DFT results

Ti(cyclo[CCHCHCHCH])Cl3* → TiCl3* + cyclo[CCHCHCHCH]* on the N/Ti-terminated TiN(100) surface / rev-vdW-DF2 (remark: close to its periodic image, so may depend on the cell's size) / transition-state Ti–C bond length for the bond being broken 3.76 Å / imaginary frequency of the transition state (magnitude, rigid slab) 17 cm-1 / transition-state net Bader charge of the adsorbate -0.59 e / zero-point energy correction to the forward activation energy 0.01 eV
otherwise adsorbate-free β2(2×4) GaAs(001), reaction CH3* + H* → CH4(g) (recombinative desorption) at a threefold atom at the trench's edge and the dimer atom that it bears (Ga-CH3 and As-H), 2.55 nm² slab cell / ωB97M-V//r2SCAN+rVV10 (remark: not checked against measurements; the surface rearranged as it relaxed) / reaction energy with products at infinite separation 0.15 eV / E_rxn, adsorbed final state, no desorption -0.10 eV / energy of desorption of the gaseous product 0.25 eV
first activated complex in the rupture of the Si–N bond of Si(OH)3–NHSiH3 (a cluster mimicking silicon nitride) by HF2⁻ in aqueous medium, 3 further explicit waters, etchant at 1 mol/L, associative path; at this point: Si-F forms and H transfer / B3LYP-D4/C-PCM / distance between the central Si and the leaving N 1.714 Å / magnitude of the unstable-mode frequency 146 cm-1 / incipient Si–F bond length 2.211 Å / angle between the forming bond and the leaving-group bond 79 deg
[La(C2H3O2)(H2O)8]2+ in water, tricapped trigonal prismatic, singlet, ligand bound by 1 carboxyl O; ligand, in any protonation state: acetate / ωB97M-V/SMD//B3LYP-D4 with no outer waters / Wiberg index of the lanthanum–carboxyl oxygen bond 0.30 / lowest La–OH2 Wiberg bond index 0.23 / maximum La–OH₂ Wiberg bond index 0.26
O at the Σ13 (31-40)[0001] symmetric tilt grain boundary in hcp Ru, Ru-site substitution at the site of greatest compression, GB area per solute 0.83 nm² / r2SCAN (remark: this method missed its lab check; the solute relaxes over 1 Å off that site) / solute segregation energy, referenced to an interstitial site in bulk Ru (negative values favour segregation) -0.98 eV
4H-SiC, S on the C site, 4H, hexagonal C site, charge state +2 / r2SCAN + T-matrix (remark: not checked against measurements; the defect's scattering is probably a little low; a weak resonance can come from the cell's size) / ν_res for phonon scattering 7.4 THz
gas-phase EI fragmentation pathway WClBr + e⁻ → WBr + Cl⁺ + 2e⁻ / CCSD(T)//ωB97X-D3(BJ) (remark: not checked against measurements; a ground state's spin is unsure) / thermodynamic energy threshold E_thr at 0 K 17.38 eV
aqueous complex formation ([Cu(H2O)6]^2+ + CHO2^- = [Cu(CHO2)(H2O)5]^+ + H2O), ligand, in any protonation state: formate / PBE0-D3(BJ)/SMD//B3LYP-D4 with no outer waters (remark: the same calculation in ωB97M-V/SMD missed its lab check; the method's mean absolute error on like measurements is 8.8 log units) / log K for binding at 25 °C 9.1
RuAl (Pm-3m, #221), Ru-site Ga at the (110) generalized stacking fault, at the energy maximum along the [001] slip path, / RPBE on r2SCAN geometries (remark: not checked against measurements; the straight path's top, though a path that relaxes sideways is lower) / ΔE_seg (site adjacent to the fault plane, nearest position, negative = segregation favored) 0.109 eV / minimum segregation energy among sites near the fault, negative if attractive 0.003 eV
ZnInGaO4 (R3m, #160), Na on the In site / DD-RSH-CAM / emission FWHM at room temperature for electron capture in charge state -1 0.67 eV
amorphous phase of In-Ga-Zn-O with 2:1:3 cation stoichiometry, In atom (with a share of the trapped electrons; neighbours O at 2.15, 2.31, 2.35 and 2.40 Å; nearest metal Zn at 2.76 Å; 4.5 Å from the defect) at interstitial H (charge -1; as a hydroxyl; nearest metals Zn at 2.4 Å, Zn at 2.6 Å, In at 2.7 Å, In at 2.7 Å and Zn at 2.8 Å) / r2SCAN ΔSCF (remark: not checked against measurements; a learned potential made the glass; it may ionize in a larger cell; metals trap two of the electrons, and in HSE06 such forms are almost never as stable as charge +1; includes a lasting rearrangement of the glass; without the cell's charged background, about 0.2 eV higher per unit of positive charge) / ΔBE(In 3d) relative to the In mean in the defect-free film -0.61 eV
a free-standing (011) film of 5 cation layers cut from monoclinic (P21/c) HfO2, bare / HSE06 on r2SCAN+rVV10 geometries (remark: this method missed its lab check; the k-mesh can miss a band edge) / bulk-based ionization potential (IP) of the surface with higher E_vac 7.71 eV / ionization energy (IE) from the bulk VBM to the lower of the two faces' vacuum levels 7.09 eV
elementary step CH3N(CH3)CHC(CH2)O* + * → CH3N(CH2)CHC(CH2)O* + H* on Cu(111) / r2SCAN+rVV10//rev-vdW-DF2 (remark: the same calculation in rev-vdW-DF2 missed its lab check) / Ea from the adsorbed reactant 0.73 eV
CH3C(CH3)NCH* → CH3C(CH2)NCH* + H* on the Si-terminated CoSi2(111) surface / optB88-vdW//rev-vdW-DF2 (remark: the same calculation in rev-vdW-DF2 missed its lab check) / Ea from the adsorbed reactant 1.05 eV
bare Pt(111) surface, Cl atom (in ClMoO2; bonded to Mo) of the adsorbed product of the step MoO2Cl2 → MoO2Cl* + Cl*, surface coverage 0.94 nm⁻² / r2SCAN ΔSCF on r2SCAN+rVV10 geometries (remark: not checked against measurements; the program warned about the relaxation's electronic state; the product may have lower forms) / chemical shift of the chlorine 2p3/2 binding energy relative to chlorine bonded to molybdenum in MoO2Cl2 vapour, corrected by adding the work function of the adsorbate-free surface -2.54 eV / Cl 2p3/2 binding-energy shift excluding final-state relaxation, relative to Cl bound to Mo in gaseous MoO2Cl2 and aligned to the vacuum level by adding the adsorbate-free work function -0.23 eV / Cl 2p3/2 final-state shift (screening part only) vs. Mo-bonded Cl in MoO2Cl2(g), after adding the adsorbate-free surface work function -2.31 eV
gas-phase dissociation SnMe3(iPr) → SnMe2(iPr) + CH3 / PBE0-D3(BJ)//ωB97X-D3(BJ) (remark: not checked against measurements) / dissociation energy at 0 K 2.88 eV